Simulation summary

[r2SCAN meta-GGA] (001)-oriented Nb2WMo8 surface (space group C2/m), 20.4 Å slab: density of states within about 0.2 eV of the Fermi level = 0.658 states/eV per atom
[mBEEF] Ag3Te (space group P63/mmc), (0001) surface, 7.1 Å film: density of states within about 0.2 eV of the Fermi level = 0.280 states/eV per atom
[vdW-DF-cx] (110)-oriented ordered Ta1.5Nb0.5Mo surface (space group P4/mmm), 6.8 Å slab (remark: doubtful): density of states within about 0.2 eV of the Fermi level = 1.043 states/eV per atom
[DFT (PBEsol)] (110)-oriented In2SbTe surface (space group P4/mmm), 9.1 Å slab: density of states within about 0.2 eV of the Fermi level = 0.366 states/eV per atom